At the binary-encounter-Bethe (BEB) theory on G0W0 levels//ωB97X-D3(BJ) level, gaseous Ti(OMe)3(OSiMe3) (name: trimethoxo(trimethylsiloxo)titanium) (remark: not checked against measurements) shows a 10 eV total electron ionisation (EI) cross-section of 0.00250 Å², a 12 eV total electron ionisation (EI) cross-section of 0.978 Å², a 15 eV total electron ionisation (EI) cross-section of 3.97 Å², a 20 eV total electron ionisation (EI) cross-section of 11.3 Å², a 30 eV total electron ionisation (EI) cross-section of 21.8 Å² and a 50 eV total electron ionisation (EI) cross-section of 30.8 Å².
According to binary-encounter-Bethe (BEB) theory on G0W0 levels//ωB97X-D3(BJ), gaseous GeHI3 (name: triiodogermane) (remark: not checked against measurements) has a 10 eV total electron ionisation (EI) cross-section of 0.0831 Å², a 12 eV total electron ionisation (EI) cross-section of 2.25 Å², a 15 eV total electron ionisation (EI) cross-section of 6.34 Å², a 20 eV total electron ionisation (EI) cross-section of 11.6 Å², a 30 eV total electron ionisation (EI) cross-section of 17.5 Å² and a 50 eV total electron ionisation (EI) cross-section of 20.4 Å².
According to binary-encounter-Bethe (BEB) theory on G0W0 levels//ωB97X-D3(BJ), gaseous MoH2Cl (name: chlorodihydridomolybdenum) (remark: not checked against measurements) has a 10 eV total electron ionisation (EI) cross-section of 0.125 Å², a 12 eV total electron ionisation (EI) cross-section of 0.580 Å², a 15 eV total electron ionisation (EI) cross-section of 2.39 Å², a 20 eV total electron ionisation (EI) cross-section of 5.02 Å², a 30 eV total electron ionisation (EI) cross-section of 8.05 Å² and a 50 eV total electron ionisation (EI) cross-section of 10.1 Å².
According to binary-encounter-Bethe (BEB) theory on G0W0 levels//ωB97X-D3(BJ), gaseous CuH(vtms) (name: hydrido(vinyltrimethylsilane)copper) (remark: not checked against measurements) has a 10 eV total electron ionisation (EI) cross-section of 0.256 Å², a 12 eV total electron ionisation (EI) cross-section of 0.978 Å², a 15 eV total electron ionisation (EI) cross-section of 2.88 Å², a 20 eV total electron ionisation (EI) cross-section of 7.50 Å², a 30 eV total electron ionisation (EI) cross-section of 14.3 Å² and a 50 eV total electron ionisation (EI) cross-section of 20.0 Å².
At the binary-encounter-Bethe (BEB) theory on Hartree-Fock orbitals with an ωB97M-V threshold level, gaseous V(O)Et3 (name: triethyloxovanadium) (remark: not checked against measurements) shows a 10 eV total electron ionisation (EI) cross-section of 0.143 Å², a 12 eV total electron ionisation (EI) cross-section of 0.743 Å², a 15 eV total electron ionisation (EI) cross-section of 2.25 Å², a 20 eV total electron ionisation (EI) cross-section of 6.75 Å², a 30 eV total electron ionisation (EI) cross-section of 13.6 Å² and a 50 eV total electron ionisation (EI) cross-section of 19.6 Å².
At the binary-encounter-Bethe (BEB) theory on Hartree-Fock orbitals with an ωB97M-V threshold level, gaseous WFCl2 (name: dichlorofluorotungsten) (remark: not checked against measurements) shows a 10 eV total electron ionisation (EI) cross-section of 0.0900 Å².
At the binary-encounter-Bethe (BEB) theory on G0W0 levels//ωB97X-D3(BJ) level, gaseous La(vinyl)3 (name: trivinyllanthanum) (remark: not checked against measurements) shows a 10 eV total electron ionisation (EI) cross-section of 0.726 Å², a 12 eV total electron ionisation (EI) cross-section of 2.68 Å², a 15 eV total electron ionisation (EI) cross-section of 5.62 Å², a 20 eV total electron ionisation (EI) cross-section of 10.5 Å², a 30 eV total electron ionisation (EI) cross-section of 17.1 Å² and a 50 eV total electron ionisation (EI) cross-section of 22.1 Å².
At the binary-encounter-Bethe (BEB) theory on G0W0 levels//ωB97X-D3(BJ) level, gaseous BBr3(thf) (name: tribromo(tetrahydrofuran)boron) (remark: not checked against measurements) shows a 10 eV total electron ionisation (EI) cross-section of 0.179 Å², a 12 eV total electron ionisation (EI) cross-section of 1.98 Å², a 15 eV total electron ionisation (EI) cross-section of 5.62 Å², a 20 eV total electron ionisation (EI) cross-section of 11.8 Å², a 30 eV total electron ionisation (EI) cross-section of 20.2 Å² and a 50 eV total electron ionisation (EI) cross-section of 26.5 Å².
According to binary-encounter-Bethe (BEB) theory on G0W0 levels//ωB97X-D3(BJ), gaseous SiMe3(OtBu) (name: (tert-butoxy)trimethylsilane) (remark: not checked against measurements) has a 10 eV total electron ionisation (EI) cross-section of 0.0109 Å², a 12 eV total electron ionisation (EI) cross-section of 0.542 Å², a 15 eV total electron ionisation (EI) cross-section of 2.81 Å², a 20 eV total electron ionisation (EI) cross-section of 8.94 Å², a 30 eV total electron ionisation (EI) cross-section of 17.7 Å² and a 50 eV total electron ionisation (EI) cross-section of 24.8 Å².
At the binary-encounter-Bethe (BEB) theory on G0W0 levels//ωB97X-D3(BJ) level, gaseous BMe2(NEtMe) (name: (ethylmethylamino)dimethylborane) (remark: not checked against measurements) shows a 10 eV total electron ionisation (EI) cross-section of 0.112 Å², a 12 eV total electron ionisation (EI) cross-section of 0.527 Å², a 15 eV total electron ionisation (EI) cross-section of 2.31 Å², a 20 eV total electron ionisation (EI) cross-section of 6.87 Å², a 30 eV total electron ionisation (EI) cross-section of 13.5 Å² and a 50 eV total electron ionisation (EI) cross-section of 18.8 Å².
At the binary-encounter-Bethe (BEB) theory on G0W0 levels//ωB97X-D3(BJ) level, gaseous InCl2(NHtBu) (name: (tert-butylamido)dichloroindium) (remark: not checked against measurements) shows a 10 eV total electron ionisation (EI) cross-section of 0.0852 Å², a 12 eV total electron ionisation (EI) cross-section of 0.546 Å², a 15 eV total electron ionisation (EI) cross-section of 3.29 Å², a 20 eV total electron ionisation (EI) cross-section of 8.92 Å², a 30 eV total electron ionisation (EI) cross-section of 16.7 Å² and a 50 eV total electron ionisation (EI) cross-section of 23.2 Å².
At the binary-encounter-Bethe (BEB) theory on G0W0 levels//ωB97X-D3(BJ) level, gaseous SiMe3(SH) (name: trimethyl(sulfanyl)silane) (remark: not checked against measurements) shows a 10 eV total electron ionisation (EI) cross-section of 0.102 Å², a 12 eV total electron ionisation (EI) cross-section of 0.762 Å², a 15 eV total electron ionisation (EI) cross-section of 2.66 Å², a 20 eV total electron ionisation (EI) cross-section of 6.97 Å², a 30 eV total electron ionisation (EI) cross-section of 12.7 Å² and a 50 eV total electron ionisation (EI) cross-section of 16.9 Å².
According to binary-encounter-Bethe (BEB) theory on Hartree-Fock orbitals with an ωB97M-V threshold, gaseous SnCl(NMe2) (name: chloro(dimethylamido)tin) (remark: not checked against measurements) has a 10 eV total electron ionisation (EI) cross-section of 0.365 Å², a 12 eV total electron ionisation (EI) cross-section of 1.14 Å² and a 15 eV total electron ionisation (EI) cross-section of 2.96 Å².
According to binary-encounter-Bethe (BEB) theory on G0W0 levels//ωB97X-D3(BJ), gaseous Pt(MeCp)Me2(NH2) (name: amidodimethyl(methylcyclopentadienyl)platinum) (remark: not checked against measurements) has a 10 eV total electron ionisation (EI) cross-section of 1.01 Å², a 12 eV total electron ionisation (EI) cross-section of 2.68 Å², a 15 eV total electron ionisation (EI) cross-section of 6.33 Å², a 20 eV total electron ionisation (EI) cross-section of 13.5 Å², a 30 eV total electron ionisation (EI) cross-section of 23.5 Å² and a 50 eV total electron ionisation (EI) cross-section of 31.2 Å².
According to binary-encounter-Bethe (BEB) theory on G0W0 levels//ωB97X-D3(BJ), gaseous InCl2(NEtMe) (name: dichloro(ethylmethylamido)indium) (remark: not checked against measurements) has a 10 eV total electron ionisation (EI) cross-section of 0.181 Å², a 12 eV total electron ionisation (EI) cross-section of 0.687 Å², a 15 eV total electron ionisation (EI) cross-section of 3.21 Å², a 20 eV total electron ionisation (EI) cross-section of 8.16 Å², a 30 eV total electron ionisation (EI) cross-section of 15.1 Å² and a 50 eV total electron ionisation (EI) cross-section of 20.8 Å².
At the binary-encounter-Bethe (BEB) theory on G0W0 levels//ωB97X-D3(BJ) level, gaseous Si(NMe2)3(OH) (name: tris(dimethylamino)(hydroxy)silane) (remark: not checked against measurements) shows a 10 eV total electron ionisation (EI) cross-section of 0.708 Å², a 12 eV total electron ionisation (EI) cross-section of 1.69 Å², a 15 eV total electron ionisation (EI) cross-section of 4.36 Å², a 20 eV total electron ionisation (EI) cross-section of 11.0 Å², a 30 eV total electron ionisation (EI) cross-section of 20.9 Å² and a 50 eV total electron ionisation (EI) cross-section of 29.2 Å².
At the binary-encounter-Bethe (BEB) theory on G0W0 levels//ωB97X-D3(BJ) level, gaseous Sn(OH)(acac) (name: (acetylacetonato)(hydroxo)tin) (remark: not checked against measurements) shows a 10 eV total electron ionisation (EI) cross-section of 0.217 Å², a 12 eV total electron ionisation (EI) cross-section of 1.13 Å², a 15 eV total electron ionisation (EI) cross-section of 3.08 Å², a 20 eV total electron ionisation (EI) cross-section of 7.56 Å², a 30 eV total electron ionisation (EI) cross-section of 14.2 Å² and a 50 eV total electron ionisation (EI) cross-section of 19.9 Å².
According to binary-encounter-Bethe (BEB) theory on G0W0 levels//ωB97X-D3(BJ), gaseous Mo(NtBu)2Br2 (name: dibromobis(tert-butylimido)molybdenum) (remark: not checked against measurements) has a 10 eV total electron ionisation (EI) cross-section of 0.278 Å², a 12 eV total electron ionisation (EI) cross-section of 1.93 Å², a 15 eV total electron ionisation (EI) cross-section of 6.76 Å², a 20 eV total electron ionisation (EI) cross-section of 16.2 Å², a 30 eV total electron ionisation (EI) cross-section of 29.2 Å² and a 50 eV total electron ionisation (EI) cross-section of 39.1 Å².
According to binary-encounter-Bethe (BEB) theory on G0W0 levels//ωB97X-D3(BJ), gaseous LaMe2(OH) (name: hydroxodimethyllanthanum) (remark: not checked against measurements) has a 10 eV total electron ionisation (EI) cross-section of 0.871 Å², a 12 eV total electron ionisation (EI) cross-section of 1.93 Å², a 15 eV total electron ionisation (EI) cross-section of 4.25 Å², a 20 eV total electron ionisation (EI) cross-section of 7.75 Å², a 30 eV total electron ionisation (EI) cross-section of 12.2 Å² and a 50 eV total electron ionisation (EI) cross-section of 15.7 Å².
At the binary-encounter-Bethe (BEB) theory on G0W0 levels//ωB97X-D3(BJ) level, gaseous IrMeF2 (name: difluoro(methyl)iridium) (remark: not checked against measurements) shows a 10 eV total electron ionisation (EI) cross-section of 0.0333 Å², a 12 eV total electron ionisation (EI) cross-section of 0.455 Å², a 15 eV total electron ionisation (EI) cross-section of 1.35 Å², a 20 eV total electron ionisation (EI) cross-section of 3.71 Å², a 30 eV total electron ionisation (EI) cross-section of 7.24 Å² and a 50 eV total electron ionisation (EI) cross-section of 10.4 Å².
According to binary-encounter-Bethe (BEB) theory on G0W0 levels//ωB97X-D3(BJ), gaseous CoCl(NH2) (name: amidochlorocobalt) (remark: not checked against measurements) has a 10 eV total electron ionisation (EI) cross-section of 0.00733 Å², a 12 eV total electron ionisation (EI) cross-section of 0.418 Å², a 15 eV total electron ionisation (EI) cross-section of 1.62 Å², a 20 eV total electron ionisation (EI) cross-section of 3.61 Å², a 30 eV total electron ionisation (EI) cross-section of 6.37 Å² and a 50 eV total electron ionisation (EI) cross-section of 8.85 Å².
At the binary-encounter-Bethe (BEB) theory on Hartree-Fock orbitals with an ωB97M-V threshold level, gaseous ScCp2H (name: bis(cyclopentadienyl)hydridoscandium) (remark: not checked against measurements) shows a 10 eV total electron ionisation (EI) cross-section of 0.978 Å², a 12 eV total electron ionisation (EI) cross-section of 2.86 Å², a 15 eV total electron ionisation (EI) cross-section of 5.41 Å², a 20 eV total electron ionisation (EI) cross-section of 10.6 Å², a 30 eV total electron ionisation (EI) cross-section of 18.2 Å² and a 50 eV total electron ionisation (EI) cross-section of 24.4 Å².
According to binary-encounter-Bethe (BEB) theory on G0W0 levels//ωB97X-D3(BJ), gaseous InHI (name: hydridoiodoindium) (remark: not checked against measurements) has a 10 eV total electron ionisation (EI) cross-section of 0.414 Å², a 12 eV total electron ionisation (EI) cross-section of 1.79 Å², a 15 eV total electron ionisation (EI) cross-section of 3.82 Å², a 20 eV total electron ionisation (EI) cross-section of 6.37 Å², a 30 eV total electron ionisation (EI) cross-section of 9.16 Å² and a 50 eV total electron ionisation (EI) cross-section of 10.8 Å².
According to binary-encounter-Bethe (BEB) theory on G0W0 levels//ωB97X-D3(BJ), gaseous BMe2(NEt2) (name: (diethylamino)dimethylborane) (remark: not checked against measurements) has a 10 eV total electron ionisation (EI) cross-section of 0.130 Å², a 12 eV total electron ionisation (EI) cross-section of 0.570 Å², a 15 eV total electron ionisation (EI) cross-section of 2.64 Å², a 20 eV total electron ionisation (EI) cross-section of 7.86 Å², a 30 eV total electron ionisation (EI) cross-section of 15.4 Å² and a 50 eV total electron ionisation (EI) cross-section of 21.5 Å².